Compound & Symmetry & Functional & Electronic DOS in a window of about ±0.2 eV centered on the Fermi energy [states/eV per atom] & Average band velocity magnitude at E_F [10⁵ m/s] \\
\hline
Ta2MoGa & P4/mmm & DFT-HSE06 & 0.443 & 4.362 \\